Mg4AsSe2Cl [I4/mmm] by DFT (PBEsol) -> directional harmonic mean hole mass ⟨1/mh*⟩⁻¹ 0.526 m0, isotropic shear modulus μ (Hill approximation) 34.67 GPa, Young's modulus E in the Hill approximation 85.87 GPa, single-crystal elastic constant C11 117.0 GPa, single-crystal elastic constant C12 41.83 GPa, single-crystal elastic constant C13 32.64 GPa
Y2H2Se3S [Pm] by rVV10 -> directional harmonic mean hole mass ⟨1/mh*⟩⁻¹ 0.522 m0, isotropic shear modulus μ (Hill approximation) 17.13 GPa, Young's modulus E in the Hill approximation 42.62 GPa, max. Γ phonon freq. (computed cell) 2250 cm-1, mixing energy relative to YHSe2 and YHS2 in the Pmn21 structure 11.16 meV atom⁻¹, Poisson's ratio (Voigt–Reuss–Hill average) 0.244
GaScAg2SSe3 [P1] by HSE06 hybrid DFT (remark: doubtful) -> directional harmonic mean hole mass ⟨1/mh*⟩⁻¹ 1.029 m0
ordered CsCaSb0.25P0.25As0.5 [I4mm] by DFT-LDA -> directional harmonic mean hole mass ⟨1/mh*⟩⁻¹ 1.036 m0, isotropic shear modulus μ (Hill approximation) 11.19 GPa, Young's modulus E in the Hill approximation 29.00 GPa, max. Γ phonon freq. (computed cell) 258.5 cm-1, mixing energy relative to Cs2Ca2PAs and Cs2Ca2SbAs in the P4mm structure 2.508 meV atom⁻¹, Poisson's ratio (Voigt–Reuss–Hill average) 0.296
PbAtI [Cm] by DFT-LDA -> directional harmonic mean hole mass ⟨1/mh*⟩⁻¹ 0.444 m0, mixing energy relative to PbAt2 and PbI2 in the P63mc structure -0.014 meV atom⁻¹
In5As3S3 [Pmm2] by DFT (PBEsol) (remark: doubtful: the gap is so narrow that the bands may be inverted) -> directional harmonic mean hole mass ⟨1/mh*⟩⁻¹ 0.096 m0
CdAg2SiTe4 [I-42m] by PBEsol+D3(BJ) -> directional harmonic mean hole mass ⟨1/mh*⟩⁻¹ 0.119 m0
Ca2LaTaO6 [R-3] by r2SCAN-L -> directional harmonic mean hole mass ⟨1/mh*⟩⁻¹ 3.021 m0
Pt3TiZr2GeSi2 [Imm2] by r2SCAN meta-GGA -> directional harmonic mean hole mass ⟨1/mh*⟩⁻¹ 0.507 m0, max. Γ phonon freq. (computed cell) 336.8 cm-1, mixing energy relative to Ti3Pt3GeSi2 and Zr3Pt3GeSi2 in the Imm2 structure 8.981 meV atom⁻¹
Bi4P2S3 [P-3m1] by r2SCAN+rVV10 (remark: doubtful) -> directional harmonic mean hole mass ⟨1/mh*⟩⁻¹ 1.468 m0
CsLiCdO2 [P3m1] by r2SCAN+D4 -> directional harmonic mean hole mass ⟨1/mh*⟩⁻¹ 1.484 m0
Zn3CdBe3S7 [R3m] by r2SCAN+D3(BJ)-ATM -> directional harmonic mean hole mass ⟨1/mh*⟩⁻¹ 0.799 m0
Bi4SnS7 [P-3m1] by DFT-LDA -> directional harmonic mean hole mass ⟨1/mh*⟩⁻¹ 0.568 m0, isotropic shear modulus μ (Hill approximation) 31.10 GPa, Young's modulus E in the Hill approximation 77.22 GPa, single-crystal elastic constant C11 109.0 GPa, single-crystal elastic constant C12 31.19 GPa
Ca2Zn3Se3TeS [Cm] by DFT (PBEsol) -> directional harmonic mean hole mass ⟨1/mh*⟩⁻¹ 0.372 m0, isotropic shear modulus μ (Hill approximation) 16.97 GPa, Young's modulus E in the Hill approximation 45.12 GPa, Poisson's ratio (Voigt–Reuss–Hill average) 0.329, speed of sound (longitudinal, polycrystalline) 3.849 km s⁻¹
Na2CuPS4 [I-4] by r2SCAN meta-GGA (remark: doubtful) -> directional harmonic mean hole mass ⟨1/mh*⟩⁻¹ 1.813 m0
AlYLi2Se2S2 [C2] by r2SCAN meta-GGA -> directional harmonic mean hole mass ⟨1/mh*⟩⁻¹ 1.383 m0
ordered In0.8Al0.2P0.2As0.8 [Imm2] by r2SCAN meta-GGA -> directional harmonic mean hole mass ⟨1/mh*⟩⁻¹ 0.121 m0
InLi2RbCl6 [R-3] by r2SCAN+D3(BJ)-ATM -> directional harmonic mean hole mass ⟨1/mh*⟩⁻¹ 1.643 m0
RbKTe5 [Cm] by r2SCAN meta-GGA -> directional harmonic mean hole mass ⟨1/mh*⟩⁻¹ 0.354 m0, isotropic shear modulus μ (Hill approximation) 7.67 GPa, Young's modulus E in the Hill approximation 19.83 GPa, Poisson's ratio (Voigt–Reuss–Hill average) 0.292, speed of sound (longitudinal, polycrystalline) 2.379 km s⁻¹
SnIn2MgO6 [P-3m1] by r2SCAN+rVV10 -> directional harmonic mean hole mass ⟨1/mh*⟩⁻¹ 0.850 m0
Cd3ZnSTe3 [R3m] by DFT (PBEsol) (remark: doubtful: the gap is so narrow that the bands may be inverted) -> directional harmonic mean hole mass ⟨1/mh*⟩⁻¹ 0.125 m0
YIn2SbTe6 [Pm] by r2SCAN meta-GGA -> directional harmonic mean hole mass ⟨1/mh*⟩⁻¹ 0.352 m0
VNb3S10 [Pm] by rVV10 (remark: doubtful: the gap is so narrow that the bands may be inverted) -> directional harmonic mean hole mass ⟨1/mh*⟩⁻¹ 0.339 m0
ordered Cs0.5Na0.5InBr2 [P2/m] by r2SCAN+SOC -> directional harmonic mean hole mass ⟨1/mh*⟩⁻¹ 1.064 m0
Sc3Rb3TeSe5 [Cm] by DFT-LDA -> directional harmonic mean hole mass ⟨1/mh*⟩⁻¹ 0.356 m0
MgCu2SiO4 [C2/m] by r2SCAN meta-GGA (remark: doubtful: two programs disagree under PBEsol) -> directional harmonic mean hole mass ⟨1/mh*⟩⁻¹ 3.367 m0
ordered Mg0.25Cd0.5Hg0.25Se [I-42m] by DFT (PBEsol) -> directional harmonic mean hole mass ⟨1/mh*⟩⁻¹ 0.181 m0, isotropic shear modulus μ (Hill approximation) 14.90 GPa, Young's modulus E in the Hill approximation 40.70 GPa, single-crystal elastic constant C11 61.21 GPa, single-crystal elastic constant C12 44.52 GPa
MgLu2SnO6 [R-3] by DFT (PBEsol) (remark: doubtful) -> directional harmonic mean hole mass ⟨1/mh*⟩⁻¹ 3.456 m0
Nb2LuLaS8 [I-4] by r2SCAN+D3(BJ)-ATM -> directional harmonic mean hole mass ⟨1/mh*⟩⁻¹ 0.962 m0
InScYN3 [Imm2] by DFT-LDA (remark: doubtful) -> directional harmonic mean hole mass ⟨1/mh*⟩⁻¹ 0.602 m0
MgSiO3 [Ibam] by DFT (PBEsol) -> directional harmonic mean hole mass ⟨1/mh*⟩⁻¹ 2.151 m0, isotropic shear modulus μ (Hill approximation) 32.37 GPa, Young's modulus E in the Hill approximation 89.34 GPa, max. Γ phonon freq. (computed cell) 1092 cm-1, Poisson's ratio (Voigt–Reuss–Hill average) 0.380, speed of sound (longitudinal, polycrystalline) 8.409 km s⁻¹; vs measured: MgSiO3 (bridgmanite, Pnma): shear modulus = 184.2 GPa; MgSiO3 (orthorhombic): Poisson's ratio = 0.216 (single crystal, 298 K, Hill average from single-crystal elastic constants, Brillouin scattering); MgSiO3 (perovskite, Pnma): longitudinal speed of sound = 11.04 km/s (298 K, Brillouin scattering); MgSiO3 (phase not stated): Young's modulus = 90 GPa (ceramic)
TiSi3C4 [P3m1] by DFT-LDA -> directional harmonic mean hole mass ⟨1/mh*⟩⁻¹ 0.737 m0